First-principles data

AlInSc4N6 (space group C2/m, #12)
functional: r2SCAN+D3(BJ)+SOC
V/N: 11.0 Å^3/atom

Fe4NbSc (space group F-43m, #216)
functional: DFT (r2SCAN)
density of states within about 0.2 eV of the Fermi energy: 0.653 states/eV per atom
electron spin polarization in an energy window around EF: 11.70 %
largest atomic spin magnetic moment: 2.473 Bohr magnetons

PdCa2O4 (space group Cmmm, #65)
functional: DFT (PBEsol)
lowest optical phonon frequency at Γ (imaginary shown as negative): 128.5 cm^-1
mean clamped-ion dielectric constant: 4.832
zero-frequency electronic refractive index (directional average): 2.198

Al5AgMoNb (space group Pmm2, #25)
functional: DFT (PBEsol)
heat of formation: -0.27 eV per atom

AlAuCsF6 (space group C2, #5)
functional: DFT (PBEsol)
V/N: 18.8 Å^3/atom

ordered Sn0.5Ge2.5N4 (space group F-43m, #216)
functional: BEEF-vdW
GH: 128.5 GPa
VRH Young's modulus: 314.6 GPa
elastic constant C11: 290.2 GPa
elastic constant C12: 139.5 GPa
elastic constant C44: 183.8 GPa

B3P2Sb (space group Imm2, #44), at 4 GPa
functional: DFT (r2SCAN)
V/N: 13.2 Å^3/atom

CuGdOSe (space group P4/nmm, #129), +1.5% uniaxial strain parallel to [100]
functional: DFT (PBEsol)
magnetization M: 1.75 μ_B/atom

SnLi2RbCsSe4 (space group P2, #3)
functional: r2SCAN+D3(BJ)
heat of formation: -1.21 eV per atom

Bi2TiHf3P2 (space group P3m1, #156)
functional: PET-OMAD-S (machine-learned potential)
GH: 59.39 GPa
VRH Young's modulus: 151.9 GPa
elastic constant C11: 168.0 GPa
elastic constant C12: 73.85 GPa
elastic constant C13: 95.64 GPa
elastic constant C33: 167.1 GPa

AlGa3N3P (space group R3m, #160)
functional: hybrid DFT (HSE06)
theoretical Eg (direct): 0.953 eV

Ga5In2As7 (space group R3m, #160)
functional: HSEsol
conduction-band effective mass: 0.05 m_0

FeB (space group Cmcm, #63)
functional: WC
magnetization M: 0.73 μ_B/atom
experiment: FeB (Pnma): saturation moment per atom = 0.56 μB (extrapolated to 0 K)

Sc2InGaN4 (space group P2/m), +2.4% biaxial strain in the (001) plane, other dimensions held
functional: hybrid DFT (HSE06)
theoretical bandgap: 2.60 eV

Cd2STe (space group P-4m2), +3.6% uniaxial strain along [100], other dimensions held
functional: DFT (r2SCAN)
average nearest-neighbour interatomic distance: 2.674 Å
smallest first-neighbour distance of tellurium: 2.827 Å
largest Te–ligand distance in the first coordination shell: 2.839 Å

Sn3CoMn2 (space group Cmmm, #65)
functional: hybrid DFT (HSE06)
lowest optical phonon frequency at Γ (imaginary shown as negative): 60.62 cm^-1

AlInWO6 (space group P312), +1% biaxial strain in the (10-10) plane
functional: PET-OMat-S (machine-learned potential)
V/N: 11.1 Å^3/atom

ordered AlSe0.5S0.5 (space group P3m1, #156), constrained to the Ga2SeS lattice
functional: MACE-MPA-0+D3(BJ) (machine-learned potential)
lowest optical phonon frequency at Γ (imaginary shown as negative): 25.64 cm^-1

AlAgSr2 (space group Fm-3m, #225)
functional: revTPSS
density of states within about 0.2 eV of the Fermi energy: 0.810 states/eV per atom
Fermi velocity averaged over the Fermi surface: 4.345 10⁵ m/s

cinnabar-type CdTe
functional: DFT (r2SCAN)
theoretical Eg (direct): 0.719 eV
experiment: CdTe (F-43m): band gap = 1.5 eV (bulk)

rock-salt BaO
functional: DD-PBE0
theoretical Eg (direct): 3.941 eV
experiment: smallest direct gap = 3.98 eV (NaCl type, single crystal, 2 K, direct gap at X point)

Sn2Pd2SeS5 (space group Cm, #8)
functional: rVV10
V/N: 24.6 Å^3/atom

Mg2SrSe3 (space group Immm, #71)
functional: vdW-DF2
reciprocal of the direction-averaged inverse hole effective mass: 0.382 m_0

CuAu-type InCuS2, +1% biaxial strain parallel to (001)
functional: WC
lowest optical phonon frequency at Γ (imaginary shown as negative): 63.60 cm^-1

CdZn2TeO6 (space group R3, #146)
functional: SevenNet-l3i5+D3(BJ) (machine-learned potential)
remark: without LO-TO splitting
ω_max(Γ): 675 cm^-1

Cu3Ag2 (space group C2/m, #12)
functional: MACE-MPA-0 (machine-learned potential)
lowest optical phonon frequency at Γ (imaginary shown as negative): 97.80 cm^-1

CuAg2Mo (space group I4/mmm, #139), constrained to the MoRh2Cu lattice
functional: hybrid DFT (HSE06)
density of states within about 0.2 eV of the Fermi energy: 0.563 states/eV per atom
Fermi velocity averaged over the Fermi surface: 3.915 10⁵ m/s

ordered Sr0.5Ca0.5Te (space group P4/mmm, #123)
functional: M11
theoretical bandgap: 6.70 eV

CuIr (space group P4/nmm, #129)
functional: r2SCAN+SOC
theoretical bandgap: 0.00 eV

Ga3Al3InP4Sb3 (space group Cm, #8)
functional: r2SCAN+rVV10
conduction-band effective mass: 0.36 m_0

Mo2WTaN4 (space group P-3m1, #164)
functional: DFT (r2SCAN)
e-ph resistivity at 300 K (I ∥ ab): 12.95 uOhm cm
300 K lattice-scattering resistivity along c: 68.32 uOhm cm
electron-phonon mass enhancement parameter λ: 0.738
electron mean free path at 300 K: 5.227 nm

Zn3Ni2CoZr3 (space group P-62m, #189)
functional: PBEsol+SOC
density of states within about 0.2 eV of the Fermi energy: 0.876 states/eV per atom
largest atomic spin magnetic moment: 0.000 Bohr magnetons